interface between fcc Cu(111) and C49-type ZrSi2(001), bottom layer named first, 19:4 surface-cell coincidence, residual strain ≤ 2.4%, close-packed rows at 1° to those of the preceding crystal; DFT-PBEsol (remark: the same calculation in r2SCAN missed its lab check; an idealized interface); work of adhesion between lower copper and upper ZrSi2: 2.55 J/m2
fcc Cu(111) / 7 atomic planes of N-terminated rock-salt TiN(111) / hcp Ru(0001) junction, bottom layer first, near-coincidence cell with 13, 9 and 12 surface unit cells, strain no more than 2.5%, twist angles between neighbouring crystals' close-packed directions θ1 = 14°, θ2 = 30°; DFT-r2SCAN (remark: this method missed its lab check; an idealized interface); adhesion energy Wad between the bottom Cu and the TiN film: 1.84 J/m2; adhesion energy between the TiN and the upper Ru: 2.64 J/m2
N-terminated rock-salt TaN(111), 7 atomic planes thick, sandwiched between CsCl-type NiAl(110), bottom layer first, near-coincidence cell with 8, 11 and 8 surface unit cells, strain no more than 2.4%, twist angles between neighbouring crystals' close-packed directions θ1 = 8°, θ2 = 8°; DFT-r2SCAN (remark: this method missed its lab check; an idealized interface; a lower structure may exist); work of adhesion between the TaN and the upper NiAl: 1.28 J/m2
Ir(111)/PtSi(010) interface (fcc/MnP structure), bottom layer named first, 15:3 surface-cell coincidence, residual strain ≤ 2.9%, close-packed rows at 4° to those of the preceding crystal; DFT-PBEsol (remark: the same calculation in r2SCAN missed its lab check; an idealized interface); work of adhesion between lower iridium and upper PtSi: 3.84 J/m2
the CsCl-type RuAl(110) / 7 atomic planes of Ta-terminated rock-salt TaN(111) / CsCl-type RuAl(110) junction, listed from the bottom up, matched at 8:12:8 surface cells, strained by up to 3%, each crystal's close-packed rows turned from the last one's by 7° then 7°; DFT-r2SCAN (remark: this method missed its lab check; an idealized interface; it has moments that may be an artifact); work of adhesion between the TaN and the upper RuAl: 5.20 J/m2
boundary joining hcp Ti and hcp Ru along their (0001) planes, bottom layer named first, 13:16 surface-cell coincidence, residual strain ≤ 1.1%, close-packed rows at 14° to those of the preceding crystal; DFT-PBEsol (remark: the same calculation in r2SCAN missed its lab check; an idealized interface); work of adhesion between lower titanium and upper ruthenium: 5.29 J/m2
the C40 TaSi2(0001) / 7 atomic planes of Ta-terminated rock-salt TaN(111) / C40 TaSi2(0001) junction, listed from the bottom up, matched at 3:7:3 surface cells, strained by up to 0.4%, each crystal's close-packed rows turned from the last one's by 17° then 17°; RPBE (remark: the same calculation in r2SCAN missed its lab check; an idealized interface); work of adhesion between the TaN and the upper TaSi2: 4.21 J/m2
fcc Ir(111)–fcc Ir(111) contact with a bcc Ta(110) interlayer 2 monolayers thick, bottom/middle/top, surface cell ratio 6:5:6, ε_max = 0.9%, in-plane rotation of close-packed rows between adjacent crystals 19° (lower interface), 19° (upper interface), twin-related leads; DFT-PBEsol (remark: the same calculation in r2SCAN missed its lab check; an idealized interface); Wad (Ta/upper Ir): 5.85 J/m2
bcc Mo(110) / Zr-terminated CrB-type ZrSi(010) junction, layers bottom-up, 12:6 surface cells, max. strain 1.7%, close-packed directions parallel; DFT-PBEsol (remark: the same calculation in r2SCAN missed its lab check; an idealized interface); work of adhesion between lower molybdenum and upper ZrSi: 3.55 J/m2
the fcc Cu(111) / 7 atomic planes of Ti-terminated rock-salt TiN(111) / fcc Cu(111) junction, listed from the bottom up, matched at 13:9:13 surface cells, strained by up to 1%, each crystal's close-packed rows turned from the last one's by 14° then 14°, the two leads aligned; DFT-r2SCAN (remark: this method missed its lab check; an idealized interface); adhesion energy between the TiN and the upper Cu: 3.70 J/m2
Cu/TaN/Cu trilayer of fcc Cu(111) and N-terminated rock-salt TaN(111), 7 atomic planes thick, stack listed bottom to top, 13:9:13 surface unit cells, maximum strain 1.5%, twist between close-packed rows of successive crystals 14° then 14°, leads aligned; DFT-PBEsol (remark: the same calculation in r2SCAN missed its lab check; an idealized interface; a layer is distorted or partly rebuilt); adhesion energy between the TaN and the upper Cu: 1.23 J/m2
hcp Ru(0001) / 4 atomic planes of bcc Mo(110) / hcp Ru(0001) junction, bottom layer first, near-coincidence cell with 15, 14 and 15 surface unit cells, strain no more than 1.8%, twist angles between neighbouring crystals' close-packed directions θ1 = 11°, θ2 = 11°; DFT-PBEsol (remark: the same calculation in r2SCAN missed its lab check; an idealized interface); Wad (Mo/upper Ru): 5.25 J/m2
coincidence interface of Ru(0001) with TiN(001), 16:11 coincidence cell, rotation angle 4.3°, TiN strained by 3.1% and -0.2%; RPBE (remark: the same calculation in r2SCAN missed its lab check; an idealized interface); interfacial work of adhesion: 1.43 J/m2
coincidence interface of tetragonal WSi2(110) with Ti-terminated TiN(111), 4:9 coincidence cell, rotation angle 0.2°, TiN strained by 1.2% and 0.4%; RPBE (remark: the same calculation in r2SCAN missed its lab check; an idealized interface; its electronic or magnetic state is unsure); interfacial work of adhesion: 3.92 J/m2
bcc Mo(110) / L12 Ni3Si(111) junction, bottom layer named first, 12:4 surface-cell coincidence, residual strain ≤ 2.5%, close-packed rows at 7° to those of the preceding crystal; RPBE (remark: the same calculation in r2SCAN missed its lab check; an idealized interface); work of adhesion between lower molybdenum and upper Ni3Si: 3.62 J/m2
hcp Ru(0001) / Zr-terminated CrB-type ZrSi(010) junction, bottom layer named first, 15:7 surface-cell coincidence, residual strain ≤ 2.1%, close-packed rows at 5° to those of the preceding crystal; DFT-r2SCAN (remark: this method missed its lab check; an idealized interface; it has moments that may be an artifact); work of adhesion between lower ruthenium and upper ZrSi: 3.54 J/m2